When tetragonal Bi₂Ca₂Sr₂Se (space group I4/mmm, tetragonal) is calculated with HSE06, the calculated direct gap Eg^dir is 0.95 eV, the calculated E_gap with SO coupling is 0.47 eV and the calculated direct gap Eg,dir with spin-orbit coupling included is 0.47 eV.
We ran HSE06 on rhombohedral Ga₃KCs₂F₁₂ (space group R3̄m, rhombohedral) and found that its calculated direct gap Eg^dir is 8.12 eV and its calculated E_gap with SO coupling is 8.08 eV.
When Li2AgP2O7 (space group C2/c) is calculated with HSE06, the calculated direct gap Eg^dir is 2.44 eV.
When monoclinic CuH₂P₂O₇ (space group C2/c, monoclinic) is calculated with HSE06, the calculated direct gap Eg^dir is 4.56 eV.